ordered Hf0.5Zr0.5SiO4 (I-4m2, #119) | HSEsol (remark: doubtful: it includes the strain energy of another functional's geometry) | formation energy referenced to the I41/amd phases of HfSiO4 and ZrSiO4: 0.617 meV per atom